I substituting for Cl in CdBiS2Cl (C2/m) (1 in 6) was studied in PBEsol, where its computed largest energy gap near the Fermi level equals 1.724 eV and its computed ε(lowest unoccupied) − ε(highest occupied) equals 1.724 eV.
A V_P^0 center (9-fold site) in Cs3RbAg2P2 (#6) (32-atom cell) was studied in HSE06, where its computed largest energy gap near the Fermi level equals 1.269 eV and its computed ε(lowest unoccupied) − ε(highest occupied) equals 0.000 eV.
Within sX-LDA, a V_Se^0 center (site 3 of 3) in Zn5SSe3Te (#1) (30-atom cell) is found to have a computed largest energy gap near the Fermi level of 2.231 eV and a computed ε(lowest unoccupied) − ε(highest occupied) of 2.231 eV.
P substituting for O (site 4 of 5) in Na2H4NiSe2O10 (P-1) (1 in 20) was studied in DD-r2SCANH, where its computed largest energy gap near the Fermi level equals 3.520 eV, its computed ε(lowest unoccupied) − ε(highest occupied) equals 3.520 eV, its total magnetic moment per cell equals 5 Bohr magnetons and its largest local magnetic moment (spin contribution) equals 1.830 Bohr magnetons.
A neutral S vacancy (site 3 of 4) in CsIn5S8 (C2/m) (42-atom cell) was studied in HSE06, where its computed largest energy gap near the Fermi level equals 1.443 eV and its computed ε(lowest unoccupied) − ε(highest occupied) equals 1.443 eV.
A Bi_Ca center in CaMg3O4 (#65) (1 in 6) was studied in PBEsol, where its computed largest energy gap near the Fermi level equals 2.906 eV and its computed ε(lowest unoccupied) − ε(highest occupied) equals 0.212 eV.
In5Ga3Se5S3 (P3m1) was studied in BEEF-vdW, where its computed largest energy gap near the Fermi level equals 0.597 eV and its computed ε(lowest unoccupied) − ε(highest occupied) equals 0.597 eV.
Within r2SCAN0, a Zr_Ti center in TiAuAl (#216) (1 in 8) is found to have a computed largest energy gap near the Fermi level of 1.839 eV and a computed ε(lowest unoccupied) − ε(highest occupied) of 1.839 eV.
Within HSE06, an As_Se center (site 2 of 3) in Sn3GeSe4 (#31) (1 in 16) is found to have a computed largest energy gap near the Fermi level of 0.423 eV and a computed ε(lowest unoccupied) − ε(highest occupied) of 0.000 eV.
Pb substituting for Al (site 3 of 3) in Ag3InAl2Se6 (I-4) (1 in 4) was studied in r2SCAN+rVV10, where its computed largest energy gap near the Fermi level equals 0.941 eV and its computed ε(lowest unoccupied) − ε(highest occupied) equals 0.000 eV.
K2ZnBr4 (#11) was studied in HSE06, where its computed largest energy gap near the Fermi level equals 4.979 eV and its computed ε(lowest unoccupied) − ε(highest occupied) equals 4.979 eV.
A La_Na^0 center (site 1 of 2) in KNa2LaCl6 (#146) (30-atom cell) was studied in HSE06, where its computed largest energy gap near the Fermi level equals 5.453 eV and its computed ε(lowest unoccupied) − ε(highest occupied) equals 0.865 eV.